First-principles data

## Sc12ZnIn3 (space group P4/mmm, No. 123)
DFT (r2SCAN) results
average Bader volume of Sc: 16.4 Å³
average Bader volume of Zn: 34.5 Å³
average Bader volume of In: 40.2 Å³

## LaAg3Ga3 (space group P21/m, No. 11)
DFT (r2SCAN) results
average Bader volume of La: 23.1 Å³
average Bader volume of Ag: 20.4 Å³
average Bader volume of Ga: 18.4 Å³